Formula; Symmetry; Method; Result
SrLa3Au4; P4/mmm; DFT-r2SCAN; "average net Bader charge per Sr atom 1.35 e; average net Bader charge per La atom 1.50 e; average net Bader charge per Au atom -1.46 e"
SbSiSe3; R-3; r2SCAN+rVV10; "average net Bader charge per Sb atom 1.00 e; average net Bader charge per Si atom 1.63 e; average net Bader charge per Se atom -0.88 e"
C5H3ClN6Pd; C2/c; r2SCAN+rVV10; "average net Bader charge per Pd atom 0.85 e; average net Bader charge per C atom 0.68 e; average net Bader charge per N atom -0.69 e; average net Bader charge per H atom 0.13 e; average net Bader charge per Cl atom -0.54 e"
Cd2PtNa; Fm-3m; DFT-r2SCAN; "average net Bader charge per Na atom 0.79 e; average net Bader charge per Pt atom -1.19 e; average net Bader charge per Cd atom 0.20 e"
ZnLiKCl4; P21/m; r2SCAN+rVV10; "average net Bader charge per K atom 0.88 e; average net Bader charge per Li atom 0.91 e; average net Bader charge per Zn atom 1.15 e; average net Bader charge per Cl atom -0.74 e"
AuScO2; R-3m; DFT-r2SCAN; "average net Bader charge per Au atom 0.42 e; average net Bader charge per Sc atom 2.10 e; average net Bader charge per O atom -1.26 e"
InPt2Y; P63/mmc; DFT-r2SCAN; "average net Bader charge per Y atom 1.83 e; average net Bader charge per Pt atom -1.23 e; average net Bader charge per In atom 0.63 e"
PdAg; Pmmn; DFT-r2SCAN; "average net Bader charge per Pd atom -0.11 e; average net Bader charge per Ag atom 0.11 e"
Ni4NdB; P6/mmm; DFT-r2SCAN; "average net Bader charge per Nd atom 1.49 e; average net Bader charge per Ni atom -0.29 e; average net Bader charge per B atom -0.34 e"
TiRhIrZn; F-43m; DFT-r2SCAN; "average net Bader charge per Ti atom 1.59 e; average net Bader charge per Rh atom -0.73 e; average net Bader charge per Ir atom -1.27 e; average net Bader charge per Zn atom 0.41 e"
NiSr2Ge3; Pmm2; DFT-r2SCAN; "average net Bader charge per Sr atom 1.38 e; average net Bader charge per Ni atom -0.59 e; average net Bader charge per Ge atom -0.73 e"
SnAl2Se4; I4/m; r2SCAN+rVV10; "average net Bader charge per Al atom 2.23 e; average net Bader charge per Sn atom 1.07 e; average net Bader charge per Se atom -1.38 e"